Calculated properties

crystal  space group  case  functional  remark  result
monoclinic Mo7 Ti1  P2/m, monoclinic  -  EAM (force field)  -  lowest zone-center optical phonon frequency (negative if imaginary) 109.7 cm-1
Ge5Sn7  Cm  -  PET-MAD-S 1.6 (machine-learned potential)  -  lowest zone-center optical phonon frequency (negative if imaginary) 35.22 cm-1
tetragonal ordered CaTi0.5Zr0.5O3  P4/mcc, tetragonal  -  rigid-ion Morse (force field)  -  lowest zone-center optical phonon frequency (negative if imaginary) -143.5 cm-1
B2 CoFe  Pm-3m  +2% biaxial strain in the (001) plane, other dimensions held  MEAM (force field)  -  lowest zone-center optical phonon frequency (negative if imaginary) 263.7 cm-1
wurtzite boron monoarsenide  -  -  LAK  -  lowest zone-center optical phonon frequency (negative if imaginary) 147.4 cm-1
antifluorite dimagnesium plumbide  -  -  DFT-PBE  -  lowest zone-center optical phonon frequency (negative if imaginary) 164.7 cm-1
rhombohedral ordered AlAs0.5Sb0.5  R3m, rhombohedral  +2.4% shear, axes [0001] and [1-100]  PBEsol+D3(BJ)  -  lowest zone-center optical phonon frequency (negative if imaginary) 54.13 cm-1
trigonal ordered CuCl0.5Br0.5  P3m1, trigonal  -  DFT-PBEsol  -  lowest zone-center optical phonon frequency (negative if imaginary) 32.03 cm-1
MgSiSb2  Pna21  -  DFT-PBEsol  -  lowest zone-center optical phonon frequency (negative if imaginary) 35.23 cm-1
cubic Br4 Ge1 Sr4  P-43m, cubic  -  DFT (LDA)  -  lowest zone-center optical phonon frequency (negative if imaginary) 38.36 cm-1
hexagonal Cu5 Mo1  P6322, hexagonal  -  PET-MAD-S 1.6 (machine-learned potential)  -  lowest zone-center optical phonon frequency (negative if imaginary) 60.11 cm-1
monoclinic Cd3 Ge3 Ni4  P2/m, monoclinic  -  PET-OMat-S (machine-learned potential)  -  lowest zone-center optical phonon frequency (negative if imaginary) 58.58 cm-1
triclinic Ag2 H6 O10 S1 Se1  P1, triclinic  using the Na2H6SeSO10 cell parameters  DFT-PBEsol  -  lowest zone-center optical phonon frequency (negative if imaginary) 45.18 cm-1; average high-frequency dielectric constant 3.016; n_avg (long-wavelength limit, mean over directions) 1.737
orthorhombic Mo1 Re1 Se8 W2  Pmm2, orthorhombic  -  GFN1-xTB (tight binding)  doubtful: it relaxed to a cell whose proportions differ from the given one's by over 8%  lowest zone-center optical phonon frequency (negative if imaginary) 18.70 cm-1
trigonal ordered Ga0.5Al0.5P  P3m1, trigonal  at a pressure of 1 GPa  GFN1-xTB (tight binding)  -  lowest zone-center optical phonon frequency (negative if imaginary) 80.94 cm-1
hexagonal ordered Si0.5Sn0.5  P63mc, hexagonal  (0001) biaxial strain, ε_∥ = +1%, ε_⊥ = 0  CHGNet 0.3.0 (machine-learned potential)  -  lowest zone-center optical phonon frequency (negative if imaginary) 10.14 cm-1
hexagonal Ag2 Co1 Cu1  P-6m2, hexagonal  -  EAM (force field)  -  lowest zone-center optical phonon frequency (negative if imaginary) 56.47 cm-1
trigonal Al2 Ga1  P-3m1, trigonal  biaxial ε_∥ = +1.2%, (0001) plane  DFT (LDA)  -  lowest zone-center optical phonon frequency (negative if imaginary) 66.55 cm-1
orthorhombic ordered Sr0.5Ca0.5O  Pnma, orthorhombic  -  rigid-ion Morse (force field)  -  lowest zone-center optical phonon frequency (negative if imaginary) 36.41 cm-1
tetragonal ordered Ge0.9Si0.1  I-4m2, tetragonal  +0.75% shear, axes [100] and [001]  Tersoff (force field)  -  lowest zone-center optical phonon frequency (negative if imaginary) 81.50 cm-1
rhombohedral ordered InTe0.5Se0.5  R3m, rhombohedral  -  PET-OMat-S+D3(BJ) (machine-learned potential)  -  lowest zone-center optical phonon frequency (negative if imaginary) 36.16 cm-1
tetragonal aluminium orthophosphate  I-4, tetragonal  biaxial ε_∥ = -1.5%, (001) plane  DFT-r2SCAN  -  lowest zone-center optical phonon frequency (negative if imaginary) 135.9 cm-1
tetragonal ordered Sn0.5Ge0.5O  P4/nmm, tetragonal  biaxial ε_∥ = -3%, (001) plane  r2SCAN+rVV10  -  lowest zone-center optical phonon frequency (negative if imaginary) 61.30 cm-1
In2SeS  P-3m1  -  PBE+D3  -  lowest zone-center optical phonon frequency (negative if imaginary) 19.76 cm-1